Computed values

RPBE//rev-vdW-DF2 predicts that a Rh2Si(111) slab [No. 62] (outer planes as cut: Rh/Rh/Si/Si at depths of 0.0/0.2/0.8/1.0 Å, axes: 5.5 × 3.9 × 7.4 Å) (remark: not checked against measurements) has a work function of 4.23 eV.
r2SCAN+rVV10 predicts that two layers of pseudomorphic Pd on Ru(0001) (remark: the added element's arrangement is assumed) has a work function of 5.35 eV.
DFT (PBEsol) predicts that Cu(100) with Co in a quarter of its top layer (remark: the added element's arrangement is assumed) has a work function of 4.70 eV.
RPBE gives Rh(111) with Pb in a quarter of its top layer (remark: the added element's arrangement is assumed) a work function of 4.12 eV.